bare Ge(100) p(2×2) surface with tilted dimers, Cl atom (in Cl2Ge; bonded to Ge, and to Ge of the surface; one of 2 alike) of reacted GeCl4 (split into Cl2Ge (on Ge) and 2 × Cl (on Ge)), at a coverage of 0.78/nm² / r²SCAN on r²SCAN+rVV10 geometries (remark: other products may be lower) / atoms-in-molecules (AIM) charge on Cl in the ground state -0.54 e / final-state partial charge on Cl from Bader analysis, including the charge of the core hole 0.03 e / increase in the adsorbate's Bader electron population with the core hole (an overestimate of the charge transfer) 0.35 / difference between the highest and lowest initial-state Cl 2p3/2 shifts of like atoms 0.07 eV
pristine MgO (100) facet, Cl atom (bonded to Si, and to Mg of the surface; Cl-Si 2.11 Å, Cl-surface Mg 2.75 Å) of intact adsorbed SiHCl3, at a coverage of 0.71/nm² / r²SCAN on r²SCAN+rVV10 geometries (remark: a bond of the surface opens) / atoms-in-molecules (AIM) charge on Cl in the ground state -0.77 e / final-state partial charge on Cl from Bader analysis, including the charge of the core hole -0.02 e / increase in the adsorbate's Bader electron population with the core hole (an overestimate of the charge transfer) 0.13
clean monoclinic HfO₂(-111) surface, Cl atom (bonded to Al) of intact adsorbed AlCl3, at a coverage of 0.76/nm² / r²SCAN on r²SCAN+rVV10 geometries / atoms-in-molecules (AIM) charge on Cl in the ground state -0.81 e / final-state partial charge on Cl from Bader analysis, including the charge of the core hole 0.04 e / increase in the adsorbate's Bader electron population with the core hole (an overestimate of the charge transfer) 0.11
hydroxylated hexagonal La2O3(0001), with 10.0 OH per nm², Cl atom (bonded to Hf; accepting an H bond from O) of intact adsorbed HfCl4, coverage 0.83 per nm² / r²SCAN on r²SCAN+rVV10 geometries (remark: one of several forms of this termination; the surface is metastable, as it has a lower form; a bond of the surface opens; a little less sure, as it converged slowly) / final-state partial charge on Cl from Bader analysis, including the charge of the core hole 0.06 e / increase in the adsorbate's Bader electron population with the core hole (an overestimate of the charge transfer) 0.20